{"compound": "Si(100)-(2×1) with two F atoms per dimer, one at each end", "system": "C atom (bonded to 3 H and N; one of 8 alike) of intact adsorbed Ti(NMe2)4, coverage 0.85 per nm²", "method": "r²SCAN ΔSCF on r²SCAN+rVV10 geometries", "remark": "not checked against measurements; partly dissociated, with a bond stretched by over 18%; at best metastable, as a reacted form is lower", "core-level C 1s binding-energy shift relative to C bonded to 3 H and N in gaseous Ti(NMe2)4, a mean over 8 such atoms [eV]": 0.96, "initial-state part of the C 1s shift (relative to C bonded to 3 H and N in gaseous Ti(NMe2)4, a mean over 8 such atoms) [eV]": 1.85, "final-state (screening) part of the C 1s shift (relative to C bonded to 3 H and N in gaseous Ti(NMe2)4, a mean over 8 such atoms) [eV]": -0.89}
{"compound": "zinc-blende cadmium telluride", "system": "H_i-P_Te associate, charge 0, C3v symmetry, local vibrational mode: the 3rd highest of 4, 2-fold degenerate", "method": "RPBE at r²SCAN's lattice", "remark": "the structure may be metastable in r2SCAN", "harmonic vibrational frequency (64-site supercell, single k-point) [cm^-1]": 288}
{"compound": "wurtzite gallium nitride", "system": "S_N-Fe_Ga associate, charge 0, spin 2, about Cs symmetry, nucleus: S with 3 Ga at 2.23 to 2.24 Å and 1 Fe at 2.29 Å, part of the defect, 2.29 Å from the atom with the most spin", "method": "PBEsol on HSE06 geometries", "remark": "the isotropic part lacks core polarization", "³³S hfcc a_iso [MHz]": 13.3, "³³S anisotropic hf interaction constant b (A_parallel = a_iso + 2b) [MHz]": 1.42}
{"compound": "reactant complex of the gas-phase protolysis Rh(C2H4)2Cp + CH3C(O)OH → Rh(CH3C(O)O)(C2H4)2 + CpH", "system": "singlet", "method": "ωB97X-D3(BJ)", "r_Rh–C (bond cleaved in the reaction) [angstrom]": 2.19, "bond order (Mayer) of the Rh–C bond broken on going from reactants to products": 1.95, "r_H–O (bond cleaved in the reaction) [angstrom]": 0.99, "bond order (Mayer) of the H–O bond broken on going from reactants to products": 0.89, "separation of the rhodium and oxygen atoms between which the reaction forms a bond [angstrom]": 3.49, "Mayer bond order of the Rh–O bond formed in the reaction": 0.00}
{"compound": "zinc-blende BAs", "system": "Cu at the B position, charge -2, atom: B with 4 As at 2.05 to 2.08 Å, 3.4 Å from the defect", "method": "PBEsol ΔSCF on r²SCAN geometries", "remark": "such values missed their lab check, which had only other elements; one k-point can split like atoms by about 0.3 eV", "B 1s core-level shift relative to the perfect crystal [eV]": -0.86}
{"compound": "silicon-rich hydrogenated amorphous silicon nitride (SiN:H) with 13% H (modelled as Si52N56H16)", "system": "reaction Si-Si + H2 → Si-H + H-Si of one molecule with one Si-Si bond, at one 2.37 Å bond picked as typical, with the attacked Si bonded to 2 N and 2 Si, and the leaving Si to 1 H, 2 N and 1 Si at angles of 100°, 114° and 119° to the bond", "method": "r²SCAN+rVV10", "remark": "this method missed its lab check on reaction energies; the glass is a bond-switching model", "ΔrE relative to the infinitely separated molecule and glass, negative if exoergic [eV]": 0.76}
{"compound": "gaseous AsCl2(OtBu)", "system": "name: (tert-butoxy)dichloroarsine", "method": "binary-encounter-Bethe (BEB) theory on G0W0 levels//ωB97X-D3(BJ)", "remark": "not checked against measurements", "incident electron energy at maximum ionization cross section [eV]": 72}
{"compound": "N_1 on Rh(100)", "method": "transition-state theory on r²SCAN+rVV10", "remark": "this method missed its lab check on barriers; the program warned about an electronic state", "k_hop per path along the easiest direction (T = 25 °C) [s⁻¹]": 130, "k_hop per path along the easiest direction (T = 100 °C) [s⁻¹]": 17000, "k_hop per path along the easiest direction (T = 250 °C) [s⁻¹]": 4.3e+06, "k_hop per path along the easiest direction (T = 400 °C) [s⁻¹]": 9.1e+07}
{"compound": "m-zirconia", "system": "Os_Zr, charge -1, spin 1/2, about C1 symmetry", "method": "r²SCAN on HSE06 geometries", "combined contribution of all oxygen atoms to the net spin magnetisation [electrons]": 0.18, "combined contribution of all osmium atoms to the net spin magnetisation [electrons]": 0.80, "combined contribution of all zirconium atoms to the net spin magnetisation [electrons]": 0.02}
{"compound": "hydroxylated (101) surface of α-cristobalite SiO2, 4.9 OH nm⁻², all single silanols", "system": "reaction O-Sb(OEt)2* + H → O-Sb(OEt)* + EtOH (ligand's removal by a hydrogen atom; following O-H* + Sb(OEt)3 → O-Sb(OEt)2* + EtOH; the grafted Sb is bonded to one O of the surface), 1.63 nm² cell", "method": "rev-vdW-DF2//r²SCAN+rVV10", "remark": "not checked against measurements", "E_ads before reaction (negative = bound) [eV]": -0.06, "ΔE_rxn from the separated reactants to the separated products [eV]": -0.88, "reaction energy ΔE, separated reactants → separated products, at the most favorable site found [eV]": -0.95, "reaction energy from separated reactants to adsorbed products, before desorption [eV]": -1.70, "desorption energy E_des (gaseous product) [eV]": 0.82}
{"compound": "F absorbed interstitially just beneath the CoSi(100) surface with Co/Si termination", "system": "the most weakly bound atom of an adsorbed layer of 5.1 F atoms/nm² (4 per cell), with the others left on the surface, most stable site 2.15 to 4.3 Å deep", "method": "r²SCAN+rVV10 on rescaled rev-vdW-DF2 geometries", "remark": "the same calculation in rev-vdW-DF2 missed its lab check on pure metals; the slab may have a lower magnetic state; metastable, as a structure with a displaced host atom lies lower", "ΔE relative to on-surface F [eV]": 5.85}
{"compound": "bare Pt(111) substrate", "system": "ordered monolayer of the amine C8H19N (R-NH2 → RNH2*, R = octyl), 5 molecules per nm², 1 per cell", "method": "r²SCAN+rVV10 on rev-vdW-DF2 geometries", "remark": "not checked against measurements", "energy of reaction per attached molecule starting from the unfunctionalised substrate and the gas (negative if downhill) [eV]": -1.66, "bare-substrate work function [eV]": 5.84}